Simulation summary

DFT-r2SCAN run on intermetallic BaZn3 (space group Pmmn, #59) finished: dip position in the reflection spectrum = 470 nm, minimum reflectance of the dip = 45 %
r²SCAN shifted to the HSE06 gap run on YAc3P2N6 (space group P-3m1, #164) finished: static refractive index n(0) = 2.58, electronic contribution to the dielectric constant = 6.63, index of refraction at 589 nm = 2.80, double refraction at long wavelengths = 0.043, birefringence value (Δn) at λ = 589 nm = 0.035, photon energy hν at the 1 per micron onset of direct absorption = 2.36 eV
r²SCAN+U run on barium chromium neptunium oxide Ba2CrNpO6 (space group Fm-3m, #225) finished: ΔE_hull = 0.0 meV per atom, ρ = 7.65 g/cc
DFT-r2SCAN run on hafnium niobium tin carbide Hf4Nb2Sn3C3 (space group C2/c, #15) finished: zz component of the Nb electric-field-gradient tensor in its principal axis system = 3.18 ×10²¹ V/m², electric field gradient asymmetry η at the niobium nucleus = 0.39, Nb NQCC (absolute value) = 24.6 MHz, highest Nb NQR frequency = 4.04 MHz
r²SCAN+rVV10 run on Cs2CaMgAs2 (space group P-4m2) finished: bulk modulus −V(∂P/∂V) = 25.1 GPa
DFT-r2SCAN run on Hf2Fe5SiB2 (space group P4/mbm) finished: occupation n_5d per Hf atom = 3.1, barycentre of the filled part of the Hf 5d band referenced to the Fermi energy = -2.88 eV, occupation n_3d per Fe atom = 6.9, barycentre of the filled part of the Fe 3d band referenced to the Fermi energy = -2.03 eV, occupation n_3p per Si atom = 3.0, barycentre of the filled part of the Si 3p band referenced to the Fermi energy = -4.08 eV
DFT-r2SCAN run on intermetallic Au2ZnIn (space group P4mm, #99) finished: Au 5d contribution to N(EF) in states per eV per Au atom = 0.049, Zn 3d contribution to N(EF) in states per eV per Zn atom = 0.005, In 5s contribution to N(EF) in states per eV per In atom = 0.097, In 5p contribution to N(EF) in states per eV per In atom = 0.29
DFT-HSE06 run on Ag2SnSbS4 (space group Pmn21) finished: theoretical band gap Eg = 0.00 eV
GW (G₀W₀@HSE06) run on CdSnSbP (space group Cc) finished: theoretical band gap Eg = 0.66 eV
r²SCAN+rVV10 run on BeAl2Po4 (space group I-4) finished: average volume per atom = 31.5 Å³ per atom
DFT-r2SCAN run on intermetallic Sr2Pt3AuZn4 (space group P-4m2, #115) finished: real part of the dielectric function at 633 nm = -11, Im(ε) at 633 nm = 17
DFT-r2SCAN run on barium copper arsenide BaCu3As2 (space group C2/m, #12) finished: real part of the dielectric function at 633 nm = 8.9, Im(ε) at 633 nm = 9.0
r²SCAN+rVV10 run on gold bismuth telluride AuBi2Te (space group R-3m, #166) finished: average volume per atom = 28.6 Å³ per atom
r²SCAN+rVV10 run on ordered Sr0.5Ca0.5S (space group R-3m, #166) finished: compression modulus = 58 GPa
DFT-r2SCAN run on Ni2PdPt (space group P4/mmm) finished: Ni 3d contribution to N(EF) in states per eV per Ni atom = 1.64, Pd 4d contribution to N(EF) in states per eV per Pd atom = 0.56, Pt 5d contribution to N(EF) in states per eV per Pt atom = 0.59
r²SCAN+rVV10 run on barium gold tin antimonide BaAu2SnSb (space group I-4m2, #119) finished: intraband plasma frequency = 3.80 eV, Fermi velocity vF (rms) = 6.47 ×10⁵ m/s, figure of merit ρ0λ = 23.8 ×10⁻¹⁶ Ω m², min. plasma freq. = 3.34 eV, highest plasma frequency ωp in any direction = 4.01 eV, ρλ product along the best axis = 21.2 ×10⁻¹⁶ Ω m²
DFT-r2SCAN run on Zn2ScSbO6 (space group R3) finished: electron band mass = 0.35 m₀
DFT-r2SCAN run on lanthanum manganese silicide La2MnSi (space group Amm2, #38) finished: shortest Mn–Si distance = 2.59 angstrom, shortest La–Mn distance = 3.19 angstrom
r²SCAN+rVV10 run on NbW2Se2S4 (space group R3m, #160) finished: 11 component of the elastic stiffness tensor in Voigt notation = 213 GPa, 12 component of the elastic stiffness tensor in Voigt notation = 61.2 GPa, 13 component of the elastic stiffness tensor in Voigt notation = 10.5 GPa, 33 component of the elastic stiffness tensor in Voigt notation = 49.4 GPa, 44 component of the elastic stiffness tensor in Voigt notation = 13.3 GPa, 14 component of the elastic stiffness tensor in Voigt notation = 1.1 GPa
DFT-r2SCAN run on ordered K0.5Na0.5I (space group R-3m, #166) finished: r²SCAN energy gap without spin-orbit interaction = 4.55 eV
DFT-r2SCAN run on intermetallic Au2ZrSn (space group P4/mmm, #123) finished: 400–700 nm absorption cross section per volume of a sphere in water in the small-particle limit = 14 μm²/μm³, 700–1350 nm absorption cross section per volume of a sphere in water in the small-particle limit = 6.2 μm²/μm³
DFT-r2SCAN run on yttrium nickel silicide Y2Ni5Si4 (space group Fmmm, #69) finished: bare Drude plasma energy = 3.78 eV, minimum unscreened plasma energy over polarizations = 3.43 eV, energy of the lowest plasmon mode = 17.44 eV, fraction of incident sunlight absorbed by an opaque specimen = 46 %, visible light transmission (VLT) through a 10 nm film = 43 %, spectral width of the indefinite-permittivity range = 0.00 eV
DFT-r2SCAN run on silver manganese selenide Ag14Mn2Se9 (space group P-3, #147) finished: average volume per atom = 22.5 Å³ per atom
r²SCAN+rVV10 run on cesium palladium thorium sulfide Cs2Pd3ThS6 (space group Fmmm, #69) finished: ΔHf = -1.26 eV per atom